Simulation summary

crystal; method; remark; minimum energy thermochemically required for the reaction at 0 K [eV]
gas-phase dissociative electron attachment e⁻ + RuCpCl → RuCl + Cp⁻; CCSD(T)//ωB97X-D3(BJ); "not checked against measurements; some of this molecule's thresholds have a large triples correction"; 3.03
reaction CFBrI(g) + e⁻ → CFBr⁺(g) + I⁻(g) + e⁻; PBE0-D3(BJ)//ωB97X-D3(BJ); not checked against measurements; 8.24
the gas-phase dissociative electron attachment e⁻ + BCl2(NH2) → BCl(NH2)⁻ + Cl; PBE0-D3(BJ)//ωB97X-D3(BJ); not checked against measurements; 4.61
dissociative (e,2e) reaction of gas-phase GeF₃Cl leading to neutral GeF₂Cl and the F⁺ ion; B2GP-PLYP-D3(BJ)//ωB97X-D3(BJ); not checked against measurements; 22.60